r2SCAN+rVV10 gives a tetragonal PbTiO3(001) film (space group P4mm) between two short-circuited SrO-terminated SrRuO3(001) electrodes (17 cation-containing layers counted from one interface to the other in the polarization direction, TiO2 facing the electrodes, film at -3% equibiaxial strain, cubic SrRuO3 perovskite strained into registry with it, atomically abrupt, monodomain) (remark: not checked against measurements) a g(EF) for cation layer 1 of 0.0032 per eV per cation, a g(EF) for cation layer 2 of 0.00027 per eV per cation, a g(EF) for cation layer 3 of 4.3e-05 per eV per cation, a g(EF) for cation layer 4 of 1.1e-05 per eV per cation, a g(EF) for cation layer 5 of 1.5e-06 per eV per cation and a g(EF) for cation layer 6 of 3.1e-07 per eV per cation.
r2SCAN+rVV10 predicts that (001)-oriented polar orthorhombic Hf0.5Zr0.5O2 (space group Pca2_1) between short-circuited (110)-oriented molybdenum electrodes (8 cation planes thick, ordered alloy, bcc Mo strained to fit the film, abrupt single-domain model, polarization counted from cubic fluorite, with Ti in place of all the outermost cations at its top interface, polarized away from the top interface, planes counted from the interface that the polarization points away from) (remark: not checked against measurements) has a g(EF) for cation layer 1 of 0.40 per eV per cation, a g(EF) for cation layer 2 of 0.010 per eV per cation, a g(EF) for cation layer 3 of 0.00093 per eV per cation, a g(EF) for cation layer 4 of 9.8e-05 per eV per cation, a g(EF) for cation layer 5 of 5.1e-05 per eV per cation and a g(EF) for cation layer 6 of 0.00073 per eV per cation.
r2SCAN+rVV10 predicts that ferroelectric orthorhombic (Pca2_1) Hf0.5Zr0.5O2(001) sandwiched between short-circuited Si-terminated CoSi2(001) electrodes (10 cation planes thick, ordered alloy, fluorite-type CoSi2 strained to fit the film, abrupt single-domain model, polarization counted from cubic fluorite, planes counted from the interface that the polarization points away from) (remark: not checked against measurements; the electrode is strained by up to 5.1%) has a g(EF) for cation layer 1 of 0.052 per eV per cation, a g(EF) for cation layer 2 of 0.0058 per eV per cation, a g(EF) for cation layer 3 of 0.00021 per eV per cation, a g(EF) for cation layer 4 of 1.3e-05 per eV per cation, a g(EF) for cation layer 5 of 1e-06 per eV per cation and a g(EF) for cation layer 6 of 1.8e-06 per eV per cation.
r2SCAN+rVV10 predicts that a zero-bias junction of w-AlN(0001) with Si-terminated NiSi2(001) on both sides (8 cation planes thick, fluorite-type NiSi2 strained to fit the film, abrupt single-domain model, planes counted from the interface that the polarization points away from) (remark: not checked against measurements; an electrode reconstructed) has a g(EF) for cation layer 1 of 0.0027 per eV per cation, a g(EF) for cation layer 2 of 0.00027 per eV per cation, a g(EF) for cation layer 3 of 3.1e-05 per eV per cation, a g(EF) for cation layer 4 of 6.7e-06 per eV per cation, a g(EF) for cation layer 5 of 1.7e-05 per eV per cation and a g(EF) for cation layer 6 of 0.00014 per eV per cation.
r2SCAN+rVV10 gives a short-circuited TiN(111)/Hf0.5Zr0.5O2(001)/TiN(111) capacitor with a polar Pca2_1 film and Ti-terminated electrodes (8 cation planes thick, ordered alloy, rock-salt TiN strained to fit the film, abrupt single-domain model, polarization counted from cubic fluorite, with 1/2 O removed for each outermost cation at its top interface, polarized toward the top interface, planes counted from the interface that the polarization points away from) (remark: not checked against measurements; the film became distorted at an interface) a g(EF) for cation layer 1 of 0.23 per eV per cation, a g(EF) for cation layer 2 of 0.013 per eV per cation, a g(EF) for cation layer 3 of 0.0018 per eV per cation, a g(EF) for cation layer 4 of 0.00034 per eV per cation, a g(EF) for cation layer 5 of 0.0016 per eV per cation and a g(EF) for cation layer 6 of 0.021 per eV per cation.
r2SCAN+rVV10 gives a zero-bias junction of w-AlN(0001) with O-terminated IrO2(101) on both sides (8 cation planes thick, rutile IrO2 strained to fit the film, single domain, planes counted from the interface that the polarization points away from) (remark: not checked against measurements; an electrode reconstructed; an interface reacted) a g(EF) for cation layer 1 of 0.0077 per eV per cation, a g(EF) for cation layer 2 of 0.00051 per eV per cation, a g(EF) for cation layer 3 of 6.5e-05 per eV per cation, a g(EF) for cation layer 4 of 1.1e-05 per eV per cation, a g(EF) for cation layer 5 of 2.5e-05 per eV per cation and a g(EF) for cation layer 6 of 0.00023 per eV per cation.
r2SCAN+rVV10 gives a polar Pca2_1 Hf0.5Zr0.5O2(001) slab between two RuAl(110) electrodes held at the same potential (8 cation planes thick, ordered alloy, CsCl-type RuAl strained to fit the film, abrupt single-domain model, polarization counted from cubic fluorite, planes counted from the interface that the polarization points away from) (remark: not checked against measurements) a g(EF) for cation layer 1 of 0.062 per eV per cation, a g(EF) for cation layer 2 of 0.0030 per eV per cation, a g(EF) for cation layer 3 of 0.00022 per eV per cation, a g(EF) for cation layer 4 of 1.8e-05 per eV per cation, a g(EF) for cation layer 5 of 3.4e-05 per eV per cation and a g(EF) for cation layer 6 of 0.00042 per eV per cation.
r2SCAN+rVV10 gives (001)-oriented polar orthorhombic Hf0.5Zr0.5O2 (space group Pca2_1) between short-circuited (110)-oriented tungsten electrodes (8 cation planes thick, ordered alloy, at -2% biaxial strain, bcc W strained to fit the film, abrupt single-domain model, polarization counted from cubic fluorite, planes counted from the interface that the polarization points away from) (remark: not checked against measurements) a g(EF) for cation layer 1 of 0.10 per eV per cation, a g(EF) for cation layer 2 of 0.0060 per eV per cation, a g(EF) for cation layer 3 of 0.00031 per eV per cation, a g(EF) for cation layer 4 of 2e-05 per eV per cation, a g(EF) for cation layer 5 of 4.2e-05 per eV per cation and a g(EF) for cation layer 6 of 0.00049 per eV per cation.
r2SCAN+rVV10 predicts that a zero-bias junction of w-ZnO(0001) with Si-terminated NiSi2(111) on both sides (8 cation planes thick, fluorite-type NiSi2 strained to fit the film, abrupt single-domain model, planes counted from the interface that the polarization points away from) (remark: not checked against measurements) has a g(EF) for cation layer 1 of 0.0099 per eV per cation, a g(EF) for cation layer 2 of 0.0072 per eV per cation, a g(EF) for cation layer 3 of 0.0070 per eV per cation, a g(EF) for cation layer 4 of 0.0054 per eV per cation, a g(EF) for cation layer 5 of 0.0038 per eV per cation and a g(EF) for cation layer 6 of 0.0029 per eV per cation.
r2SCAN+rVV10 predicts that tetragonal (P4mm) PbTiO3(001) sandwiched between short-circuited Pt(001) electrodes (17 cation planes thick, ending in PbO, fcc Pt strained to fit the film, single domain, with Ba in place of all the outermost cations at its top interface, polarized toward the top interface, planes counted from the interface that the polarization points away from) (remark: not checked against measurements) has a g(EF) for cation layer 1 of 0.11 per eV per cation, a g(EF) for cation layer 2 of 0.038 per eV per cation, a g(EF) for cation layer 3 of 0.0047 per eV per cation, a g(EF) for cation layer 4 of 0.0021 per eV per cation, a g(EF) for cation layer 5 of 0.00012 per eV per cation and a g(EF) for cation layer 6 of 0.00011 per eV per cation.
r2SCAN+rVV10 gives FE Hf0.5Zr0.5O2(111) (Pca2_1) between (111)-oriented rhodium plates with no voltage across them (6 cation planes thick, ordered alloy, fcc Rh strained to fit the film, abrupt single-domain model, polarization counted from cubic fluorite, polarized from bottom to top, with one O vacancy just under cation plane 3 from the bottom (by its place in the cubic fluorite), on a site that is fourfold in the bulk, one per 45 Å², neutral cell, planes counted from the interface that the polarization points away from) (remark: not checked against measurements) a g(EF) for cation layer 1 of 0.059 per eV per cation, a g(EF) for cation layer 2 of 0.091 per eV per cation, a g(EF) for cation layer 3 of 0.42 per eV per cation, a g(EF) for cation layer 4 of 0.012 per eV per cation, a g(EF) for cation layer 5 of 0.0050 per eV per cation and a g(EF) for cation layer 6 of 0.082 per eV per cation.
r2SCAN+rVV10 gives tetragonal (P4mm) KNbO3(001) sandwiched between short-circuited Pd(001) electrodes (17 cation planes thick, ending in NbO2, fcc Pd strained to fit the film, abrupt single-domain model, planes counted from the interface that the polarization points away from) (remark: not checked against measurements) a g(EF) for cation layer 1 of 0.11 per eV per cation, a g(EF) for cation layer 2 of 0.0054 per eV per cation, a g(EF) for cation layer 3 of 0.016 per eV per cation, a g(EF) for cation layer 4 of 0.00026 per eV per cation, a g(EF) for cation layer 5 of 0.011 per eV per cation and a g(EF) for cation layer 6 of 0.00034 per eV per cation.
r2SCAN+rVV10 predicts that FE ZrO2(111) (Pca2_1) between (111)-oriented molybdenum plates with no voltage across them (6 cation planes thick, bcc Mo strained to fit the film, abrupt single-domain model, polarization counted from cubic fluorite, planes counted from the interface that the polarization points away from) (remark: not checked against measurements; the electrode is strained by up to 6.8%) has a g(EF) for cation layer 1 of 0.096 per eV per cation, a g(EF) for cation layer 2 of 0.0056 per eV per cation, a g(EF) for cation layer 3 of 0.00032 per eV per cation, a g(EF) for cation layer 4 of 0.00035 per eV per cation, a g(EF) for cation layer 5 of 0.0052 per eV per cation and a g(EF) for cation layer 6 of 0.093 per eV per cation.
r2SCAN+rVV10 predicts that a zero-bias junction of w-AlN(0001) with Ti-terminated TiN(111) on both sides (monodomain film of 8 cation layers, rocksalt TiN electrodes strained to the film lattice, sharp interfaces, layer index increasing along P) (remark: not checked against measurements) has a g(EF) for cation layer 1 of 0.026 per eV per cation, a g(EF) for cation layer 2 of 0.0015 per eV per cation, a g(EF) for cation layer 3 of 0.00022 per eV per cation, a g(EF) for cation layer 4 of 2.3e-05 per eV per cation, a g(EF) for cation layer 5 of 2.6e-05 per eV per cation and a g(EF) for cation layer 6 of 0.00015 per eV per cation.
r2SCAN+rVV10 predicts that a zero-bias junction of w-AlN(0001) with Nb-terminated NbN(111) on both sides (monodomain film of 8 cation layers, rocksalt NbN electrodes strained to the film lattice, sharp interfaces, layer index increasing along P) (remark: not checked against measurements; an electrode reconstructed) has a g(EF) for cation layer 1 of 0.017 per eV per cation, a g(EF) for cation layer 2 of 0.0012 per eV per cation, a g(EF) for cation layer 3 of 0.00019 per eV per cation, a g(EF) for cation layer 4 of 2.6e-05 per eV per cation, a g(EF) for cation layer 5 of 2.6e-05 per eV per cation and a g(EF) for cation layer 6 of 0.00029 per eV per cation.
r2SCAN+rVV10 predicts that (001)-oriented polar orthorhombic ZrO2 (space group Pca2_1) between short-circuited (111)-oriented platinum electrodes (8 cation planes thick, fcc Pt strained to fit the film, abrupt single-domain model, polarization counted from cubic fluorite, planes counted from the interface that the polarization points away from) (remark: not checked against measurements; the electrode is strained by up to 5.3%; an electrode reconstructed) has a g(EF) for cation layer 1 of 0.027 per eV per cation, a g(EF) for cation layer 2 of 0.0017 per eV per cation, a g(EF) for cation layer 3 of 0.00014 per eV per cation, a g(EF) for cation layer 4 of 1.1e-05 per eV per cation, a g(EF) for cation layer 5 of 2e-05 per eV per cation and a g(EF) for cation layer 6 of 0.00030 per eV per cation.
r2SCAN+rVV10 gives a shorted capacitor of tetragonal (P4mm) KNbO3 (001) between Ru-ended RuAl(001) electrodes (17 cation planes thick, ending in KO, CsCl-type RuAl strained to fit the film, abrupt single-domain model, planes counted from the interface that the polarization points away from) (remark: not checked against measurements; the electrode is strained by up to 5.8%) a g(EF) for cation layer 1 of 0.034 per eV per cation, a g(EF) for cation layer 2 of 0.088 per eV per cation, a g(EF) for cation layer 3 of 0.0014 per eV per cation, a g(EF) for cation layer 4 of 0.0088 per eV per cation, a g(EF) for cation layer 5 of 9.3e-05 per eV per cation and a g(EF) for cation layer 6 of 0.0017 per eV per cation.
r2SCAN+rVV10 gives a polar Pca2_1 Hf0.5Zr0.5O2(001) slab between two TaN(110) electrodes held at the same potential (8 cation planes thick, ordered alloy, rock-salt TaN strained to fit the film, abrupt single-domain model, polarization counted from cubic fluorite, planes counted from the interface that the polarization points away from) (remark: not checked against measurements) a g(EF) for cation layer 1 of 0.049 per eV per cation, a g(EF) for cation layer 2 of 0.0024 per eV per cation, a g(EF) for cation layer 3 of 0.00019 per eV per cation, a g(EF) for cation layer 4 of 2.1e-05 per eV per cation, a g(EF) for cation layer 5 of 7.8e-05 per eV per cation and a g(EF) for cation layer 6 of 0.00096 per eV per cation.
r2SCAN+rVV10 gives a shorted capacitor of wurtzite Al0.67Sc0.33N (0001) on Pt(111) and under Ti-ended TiN(111) (8 cation planes thick, ordered alloy with zigzag chains of the rarer cation, fcc Pt and rock-salt TiN strained to fit the film, abrupt single-domain model, polarized away from the top interface, planes counted from the interface that the polarization points away from) (remark: not checked against measurements; the top electrode is strained by up to 5.6%) a g(EF) for cation layer 1 of 0.068 per eV per cation, a g(EF) for cation layer 2 of 0.0070 per eV per cation, a g(EF) for cation layer 3 of 0.00078 per eV per cation, a g(EF) for cation layer 4 of 9.7e-05 per eV per cation, a g(EF) for cation layer 5 of 0.00025 per eV per cation and a g(EF) for cation layer 6 of 0.00065 per eV per cation.
r2SCAN+rVV10 predicts that a short-circuited TiN(111)/ZrO2(100)/TiN(111) heterostructure with Ti-terminated TiN and with ZrO2 in the tetragonal P42/nmc phase (8 cation planes thick, clamped to the polar phase's lattice, pseudocubic indices, fourfold axis in the plane along the polar phase's long axis, rock-salt TiN strained to fit the film, abrupt single-domain model, planes counted from an interface, mean of both sides) (remark: not checked against measurements) has a g(EF) for cation layer 1 of 0.33 per eV per cation, a g(EF) for cation layer 2 of 0.044 per eV per cation, a g(EF) for cation layer 3 of 0.0045 per eV per cation and a g(EF) for cation layer 4 of 0.00064 per eV per cation.
r2SCAN+rVV10 predicts that a shorted MIM capacitor with a wurtzite Al0.67Sc0.33N(0001) dielectric and Al(111) electrodes (8 cation planes thick, ordered alloy with zigzag chains of the rarer cation, fcc Al strained to fit the film, abrupt single-domain model, with 1/3 O added for each outermost cation at its top interface, polarized toward the top interface, planes counted from the interface that the polarization points away from) (remark: not checked against measurements; an electrode reconstructed) has a g(EF) for cation layer 1 of 0.024 per eV per cation, a g(EF) for cation layer 2 of 0.0028 per eV per cation, a g(EF) for cation layer 3 of 0.00051 per eV per cation, a g(EF) for cation layer 4 of 0.00010 per eV per cation, a g(EF) for cation layer 5 of 0.00016 per eV per cation and a g(EF) for cation layer 6 of 0.00081 per eV per cation.
r2SCAN+rVV10 gives (111)-oriented polar orthorhombic Hf0.5Zr0.5O2 (space group Pca2_1) between short-circuited (0001)-oriented ruthenium electrodes (6 cation planes thick, ordered alloy, hcp Ru strained to fit the film, abrupt single-domain model, polarization counted from cubic fluorite, polarized from bottom to top, with one O vacancy just above cation plane 4 from the bottom (by its place in the cubic fluorite), on a site that is fourfold in the bulk, one per 45 Å², neutral cell, planes counted from the interface that the polarization points away from) (remark: not checked against measurements) a g(EF) for cation layer 1 of 0.092 per eV per cation, a g(EF) for cation layer 2 of 0.0061 per eV per cation, a g(EF) for cation layer 3 of 0.023 per eV per cation, a g(EF) for cation layer 4 of 0.29 per eV per cation, a g(EF) for cation layer 5 of 0.11 per eV per cation and a g(EF) for cation layer 6 of 0.13 per eV per cation.
r2SCAN+rVV10 gives a zero-bias junction of w-Al0.67Sc0.33N(0001) with Ti-terminated TiN(111) on both sides (8 cation planes thick, ordered alloy with zigzag chains of the rarer cation, at +2% biaxial strain, rock-salt TiN strained to fit the film, abrupt single-domain model, planes counted from the interface that the polarization points away from) (remark: not checked against measurements) a g(EF) for cation layer 1 of 0.057 per eV per cation, a g(EF) for cation layer 2 of 0.0088 per eV per cation, a g(EF) for cation layer 3 of 0.00083 per eV per cation, a g(EF) for cation layer 4 of 0.00014 per eV per cation, a g(EF) for cation layer 5 of 0.00030 per eV per cation and a g(EF) for cation layer 6 of 0.0012 per eV per cation.
r2SCAN+rVV10 predicts that a shorted capacitor of wurtzite Al0.67Sc0.33N (0001) between Pd(111) electrodes (8 cation planes thick, ordered alloy with zigzag chains of the rarer cation, fcc Pd strained to fit the film, abrupt single-domain model, planes counted from the interface that the polarization points away from) (remark: not checked against measurements) has a g(EF) for cation layer 1 of 0.021 per eV per cation, a g(EF) for cation layer 2 of 0.0045 per eV per cation, a g(EF) for cation layer 3 of 0.00050 per eV per cation, a g(EF) for cation layer 4 of 0.00013 per eV per cation, a g(EF) for cation layer 5 of 0.00027 per eV per cation and a g(EF) for cation layer 6 of 0.00072 per eV per cation.